Calculated properties

## FeRh4Ir4 [I4/mmm, No. 139]
r2SCAN results
bulk modulus B0: 304 GPa

## Sr3Mn2MoO9 [P-3m1, No. 164]
r2SCAN+U results
bulk modulus B0: 157 GPa

## Ca7Bi3N2 [I4/mmm, No. 139]
r2SCAN+rVV10 results
bulk modulus B0: 53 GPa

## Ti3Rh2Pt [Cmmm]
r2SCAN results
bulk modulus B0: 206 GPa

## dibarium silicide (Ba2Si) [Fm-3m, No. 225]
r2SCAN results
bulk modulus B0: 22 GPa

## BiScF6 [R-3, No. 148]
r2SCAN results
bulk modulus B0: 6 GPa

## hexagonal barium aluminum oxide [P63, No. 173]
r2SCAN results
bulk modulus B0: 92 GPa

## Co5GaAl4 [P4/mmm]
r2SCAN results
bulk modulus B0: 176 GPa